First-principles data

1. lithium gallium niobium oxide (LiGa2NbO6) (C2/c): r2SCAN shifted to the HSE06 gap onset of direct absorption at 1 per μm 5.18 eV, computed onset above band gap 0.25 eV, onset of direct absorption at 10 per μm 5.66 eV, direct absorption at 589 nm 0.00 per μm, efficiency of an ideal solar cell 0.5 μm thick by direct absorption 0.0 %
2. vanadium chromium germanide (V6Cr5Ge) (Immm): r²SCAN electrons per atom (filled shells, V 3d) 3.9, band centre from the Fermi level (filled shells, V 3d) -1.66 eV, electrons per atom (filled shells, Cr 3d) 5.2, band centre from the Fermi level (filled shells, Cr 3d) -1.66 eV, electrons per atom (filled shells, Ge 4s) 1.3, band centre from the Fermi level (filled shells, Ge 4s) -9.71 eV
3. La2Ni3RuSn4 (P-4m2): r²SCAN absorption of a small sphere in water (400 to 700 nm) 19 μm²/μm³, absorption of a small sphere in water (700 to 1350 nm) 6.2 μm²/μm³
4. lanthanum titanium rhodium antimonide (La2TiRh4Sb3) (P-4m2): r²SCAN net moment 0.18 μB/atom
5. intermetallic Nb5Pt4Cu (P4/mmm): r²SCAN field gradient Vzz (Cu) -2.28 ×10²¹ V/m², field gradient's asymmetry (Cu) 0.00, quadrupole coupling size (Cu) 12.1 MHz, highest NQR line (Cu) 6.05 MHz
6. scandium bismuth antimonide (Sc2BiSb) (P63/mmc): r2SCAN+rVV10 interband ε2 (3 eV) 14, interband ε2 (5 eV) 8.1
7. rubidium scandium plutonium telluride (Rb4Sc3PuTe8) (R-3m): r2SCAN+rVV10 volume 34.9 Å³/atom
8. C10H12ClN3O3S (Cc): r2SCAN+rVV10 field gradient Vzz (S) 4.84 ×10²¹ V/m², field gradient's asymmetry (S) 0.05, quadrupole coupling size (S) 8.13 MHz, highest NQR line (S) 4.06 MHz, field gradient Vzz (Cl) 2.53 ×10²¹ V/m², field gradient's asymmetry (Cl) 0.58